Calculated properties

1. interstitial H in amorphous In-Ga-Zn oxide (In:Ga:Zn = 10:1:1), 177-atom sample no. 1, Fermi level at the conduction band minimum, against ½H2: HISS (remark: a learned potential made the glass; not checked against measurements; includes a lasting rearrangement of the glass) formation energy of a hydroxyl with two nearby trapped electrons at the most stable site in charge state -1 0.15 eV